According to LDA, rhombohedral CsRb<sub>2</sub>WO<sub>3</sub>F<sub>3</sub> (R3, no. 146) has an energy of mixing from Rb3WO3F3 and Cs3WO3F3 in the R3 structure of -9.635 meV/atom.